DFT results

GGA-PBEsol run on Ir2Ni (001) surface (#62), 3.9-Å-thick slab finished: γ_surf = 2.78 J m-2
GGA-PBEsol run on ordered Sn0.5Ge0.5Se2 (101) surface (#112), 15.1-Å-thick slab finished: γ_surf = 0.25 J m-2
GGA-PBEsol run on MgNi2Al (110) surface (#225), 8.3-Å-thick slab finished: γ_surf = 1.53 J m-2
HSE06 run on La3CoBi (I4/mcm), (100) surface, 7.4 Å film (remark: doubtful: it includes the strain energy of another functional's geometry) finished: γ_surf = 0.70 J m-2
TM run on Cr2Ag2SbS6 (C2/m), (010) surface, 5.4 Å film (remark: doubtful: it includes the strain energy of another functional's geometry) finished: γ_surf = 0.72 J m-2
WC run on LiBa2AgP2 (11-20) surface (#187), 4.4-Å-thick slab (remark: doubtful: it includes the strain energy of another functional's geometry) finished: γ_surf = 0.63 J m-2
MACE-MPA-0 (machine-learned potential) run on WIr3 (111) surface (#221), 4.5-Å-thick slab finished: γ_surf = 2.44 J m-2
r²SCAN run on ZrIrP (10-10) surface (#189), 22.1-Å-thick slab finished: γ_surf = 2.10 J m-2